Simulation summary

DFT-r2SCAN predicts that K3Nb(O2)4 (I-42m) has a highest polar LO phonon frequency of 896 cm^-1.